{"formula": "a-Si3N4 slab terminated by NH2 (4.3 nm⁻²) and NH (4.3 nm⁻²)", "case": "trichloro(cyclopentadienyl)hafnium adsorbed on a full inhibitor layer of acetic acid (bound by AcOH + NH2* → C2H3O2* + NH3; 4.3 per nm²), 1.16 nm² supercell", "xc": "transition-state theory on ωB97M-V//r²SCAN+rVV10", "remark": "not checked against measurements; one patch of a glass that a learned potential made; the slab has a lower form; with estimated vibrations", "molecular desorption activation energy from the local Arrhenius slope at 250 °C [eV]": 1.24, "log10 k_des (k_des in s⁻¹) for desorption of the intact molecule at 150 °C": 5.9, "log10 k_des (k_des in s⁻¹) for desorption of the intact molecule at 250 °C": 8.8, "log10 k_des (k_des in s⁻¹) for desorption of the intact molecule at 350 °C": 10.7}
{"formula": "amorphous SiO2 surface with an OH density of 4.1 nm⁻²", "case": "bis(ethylcyclopentadienyl)ruthenium adsorbed on a full inhibitor layer of acetic acid (bound by AcOH + OH* → C2H3O2* + H2O; 3.4 per nm²), 1.45 nm² supercell", "xc": "transition-state theory on HSE06-D3(BJ)//r²SCAN+rVV10", "remark": "not checked against measurements; one patch of a glass that a learned potential made; the slab has a lower form; with estimated vibrations", "molecular desorption activation energy from the local Arrhenius slope at 250 °C [eV]": 0.74, "log10 k_des (k_des in s⁻¹) for desorption of the intact molecule at 150 °C": 9.4, "log10 k_des (k_des in s⁻¹) for desorption of the intact molecule at 250 °C": 11.1, "log10 k_des (k_des in s⁻¹) for desorption of the intact molecule at 350 °C": 12.2}
{"formula": "bare W(110)", "case": "(1,3-cyclohexadiene)(p-cymene)ruthenium adsorbed, 1.13 nm² cell", "xc": "transition-state theory on optB88-vdW//r²SCAN+rVV10", "remark": "not checked against measurements; crowded by its periodic images; the adsorbed molecule has a nearly broken bond", "molecular desorption activation energy from the local Arrhenius slope at 250 °C [eV]": 3.98, "log10 k_des (k_des in s⁻¹) for desorption of the intact molecule at 150 °C": -27.2, "log10 k_des (k_des in s⁻¹) for desorption of the intact molecule at 250 °C": -18.1, "log10 k_des (k_des in s⁻¹) for desorption of the intact molecule at 350 °C": -11.9, "log10 k_des (k_des in s⁻¹) for desorption of the intact molecule at 450 °C": -7.5}
{"formula": "amorphous Al2O3 surface with an OH density of 7.2 nm⁻²", "case": "AsH3 adsorbed, 1.11 nm² supercell", "xc": "transition-state theory on ωB97M-V//r²SCAN+rVV10", "remark": "not checked against measurements; one patch of a glass that a learned potential made; the slab has a lower form", "molecular desorption activation energy from the local Arrhenius slope at 250 °C [eV]": 0.29, "log10 k_des (k_des in s⁻¹) for desorption of the intact molecule at 150 °C": 11.5, "log10 k_des (k_des in s⁻¹) for desorption of the intact molecule at 250 °C": 12.2, "log10 k_des (k_des in s⁻¹) for desorption of the intact molecule at 350 °C": 12.7, "log10 k_des (k_des in s⁻¹) for desorption of the intact molecule at 450 °C": 12.9}
{"formula": "amorphous HfO2 surface with an OH density of 6.7 nm⁻²", "case": "tetrakis(dimethylamido)hafnium adsorbed on a full inhibitor layer of trimethoxy(phenyl)silane (bound by SiPh(OMe)3 + H* → SiC8H11O2* + CH4O; 2.5 per nm²), 1.19 nm² supercell", "xc": "transition-state theory on r²SCAN+rVV10", "remark": "not checked against measurements; one patch of a glass that a learned potential made; with estimated vibrations", "molecular desorption activation energy from the local Arrhenius slope at 250 °C [eV]": 0.74, "base-10 logarithm of the Arrhenius A factor for non-dissociative desorption in s⁻¹ at 250 °C": 19.1, "log10 k_des (k_des in s⁻¹) for desorption of the intact molecule at 150 °C": 10.2, "log10 k_des (k_des in s⁻¹) for desorption of the intact molecule at 250 °C": 11.9, "log10 k_des (k_des in s⁻¹) for desorption of the intact molecule at 350 °C": 13.1}